Ba2FeSiO6 [P21] | r²SCAN | density ρ: 4.57 g/cm3 | energy relative to the most stable decomposition products: 84 meV atom⁻¹ | cohesion energy: 5.71 eV per atom
magnesium selenite [R3̄, no. 148] | vdW-DF3-opt2 | computed monolayer Eg,dir − Eg: 0.00 eV | isolated-layer ionization energy IE (work function if metallic): 6.05 eV | vacuum level difference across the freestanding monolayer: 0.00 eV | computed bandgap difference ΔEg (isolated layer minus bulk crystal): 0.80 eV | net magnetic moment per unit area of a freestanding monolayer: 0 μB per nm²
Tl₂GeBr₄Cl₂ [Imm2, no. 44] | rev-vdW-DF2 | E_f: -0.81 eV per atom
Pb₉C₃₆ClF₁₇ [P1, no. 1] | r²SCAN+rVV10 | E_f: -1.05 eV per atom